DFT results

With mBEEF, we obtain for RbScC2S5O [P1] (remark: doubtful: it includes the strain energy of another functional's geometry) a mixing enthalpy with respect to R3̄ RbScC₂O₆ and R3̄ RbScC₂S₆ of 9.777 meV per atom.